Simulation summary

In3GaNAs3 (R3m) by PET-OMat-S (machine-learned potential) => min. optical phonon freq. at Γ (imag. as negative) -46.62 cm-1
MoRu (P4/mmm) by PBEsol => min. optical phonon freq. at Γ (imag. as negative) 160.9 cm-1
Cd3 Hg3 Se2 Te4 (P3m1) by PET-MAD-S 1.6 (machine-learned potential) => min. optical phonon freq. at Γ (imag. as negative) 15.13 cm-1
Ni3 Pd1 (P-6m2) by EAM (force field) => min. optical phonon freq. at Γ (imag. as negative) 66.97 cm-1